First-principles data

GaTl2RbF6 [P21/c, #14] by r²SCAN -> electrons per atom (filled shells, Ga 4s) 0.4, band centre from the valence band top (filled shells, Ga 4s) -5.35 eV, electrons per atom (filled shells, Ga 4p) 0.6, band centre from the valence band top (filled shells, Ga 4p) -3.62 eV, electrons per atom (filled shells, F 2p) 5.6, band centre from the valence band top (filled shells, F 2p) -2.21 eV
C30H26N12S2 [P-1, #2] by r²SCAN+rVV10 -> electrons per atom (filled shells, C 2p) 2.6, band centre from the valence band top (filled shells, C 2p) -5.42 eV, electrons per atom (filled shells, H 1s) 0.7, band centre from the valence band top (filled shells, H 1s) -6.00 eV, electrons per atom (filled shells, N 2p) 3.5, band centre from the valence band top (filled shells, N 2p) -5.31 eV
lanthanum indate (LaInO3) [Imma, #74] by r²SCAN -> electrons per atom (filled shells, La 5d) 1.2, band centre from the valence band top (filled shells, La 5d) -2.23 eV, electrons per atom (filled shells, La 4f) 0.2, band centre from the valence band top (filled shells, La 4f) -1.50 eV, electrons per atom (filled shells, In 5s) 0.5, band centre from the valence band top (filled shells, In 5s) -4.89 eV
Nb6Ni16Ge7 [Fm-3m] by r²SCAN -> electrons per atom (filled shells, Ge 4p) 3.2, band centre from the Fermi level (filled shells, Ge 4p) -4.72 eV
Am3AlO5 [I4/mcm, #140] by r²SCAN -> electrons per atom (filled shells, Al 3p) 0.7, band centre from the Fermi level (filled shells, Al 3p) -6.43 eV, electrons per atom (filled shells, Am 6d) 1.0, band centre from the Fermi level (filled shells, Am 6d) -5.41 eV, electrons per atom (filled shells, Am 5f) 6.7, band centre from the Fermi level (filled shells, Am 5f) -0.60 eV
RbHgClF2 [P4/mmm] by r²SCAN -> electrons per atom (filled shells, Rb 4p) 6.0, band centre from the valence band top (filled shells, Rb 4p) -9.35 eV, electrons per atom (filled shells, Hg 5d) 9.9, band centre from the valence band top (filled shells, Hg 5d) -5.01 eV, electrons per atom (filled shells, Cl 3p) 5.7, band centre from the valence band top (filled shells, Cl 3p) -2.47 eV
Pd3Li4Si [R32, #155] by r²SCAN -> electrons per atom (filled shells, Pd 4d) 9.5, band centre from the Fermi level (filled shells, Pd 4d) -3.17 eV, electrons per atom (filled shells, Si 3p) 3.0, band centre from the Fermi level (filled shells, Si 3p) -3.76 eV
Sn3AgPd4La2 [P-4m2, #115] by r²SCAN -> electrons per atom (filled shells, Ag 4d) 9.8, band centre from the Fermi level (filled shells, Ag 4d) -4.77 eV, electrons per atom (filled shells, Sn 5s) 1.4, band centre from the Fermi level (filled shells, Sn 5s) -7.69 eV, electrons per atom (filled shells, Sn 5p) 2.8, band centre from the Fermi level (filled shells, Sn 5p) -2.68 eV